crystal & symmetry & case & functional & remark & result \\
\hline
4H-carborundum & - & magnesium substituting for silicon adjacent to a silicon-on-carbon antisite (Mg$_{\mathrm{Si}}$–Si$_{\mathrm{C}}$), 4H polytype, charge +3, spin 1/2, on the quasi-cubic site of C and the quasi-cubic site of Si, about Cs symmetry, nucleus: Si with 4 C at 1.82 to 1.97 Å, 1 Mg at 2.39 Å and 3 Si at 2.45 to 2.49 Å, part of the defect, 4.29 Å from the atom with the most spin & PBEsol on HSE06 geometries & - & net spin within the atom's Voronoi cell 0.001 electrons \\
monoclinic hafnium dioxide & P2$_1$/c & sulfur substituting for oxygen adjacent to tantalum substituting for hafnium (S$_{\mathrm{O}}$–Ta$_{\mathrm{Hf}}$), charge 0, spin 1/2, on the O site with 3 Hf at a mean 2.08 Å, about C1 symmetry, nucleus: Hf with 6 O at 2.04 to 2.34 Å and 1 S at 2.38 Å, 4.43 Å from the atom with the most spin & r2SCAN on HSE06 geometries & - & net spin within the atom's Voronoi cell 0.011 electrons \\
diamond cubic elemental silicon & - & substitutional selenium atom adjacent to interstitial fluorine (Se$_{\mathrm{Si}}$–F$_{\mathrm{i}}$), charge 0, spin 1/2, about Cs symmetry, nucleus: Si with 3 Si at 2.34 Å and 1 Se at 2.41 Å, 4.15 Å from the atom with the most spin & HSE06 hybrid DFT & probably depends on the cell's size; sensitive to the k-mesh & net spin within the atom's Voronoi cell 0.064 electrons; atomic s spin population ρ$_s$ (PAW sphere) 0.001 electrons; p-projected spin magnetization within the atom's PAW sphere 0.019 electrons; atomic d spin population ρ$_d$ (PAW sphere) 0.001 electrons \\